Formula; Symmetry; Case; Theory; Remark; Result
Au2ZnSiS4 (102) surface; No. 112; -; r²SCAN+rVV10; perhaps lowered by a distortion; surface energy 0.40 J/m^2
AlB2-type vanadium diboride; No. 191; temperature: 1600; PET-MAD corrected by r²SCAN, by classical dynamics; -; average coefficient of linear thermal expansion between 300 K and 1600 K from MD simulations using a DFT-corrected machine-learning potential 10.0 ppm/°C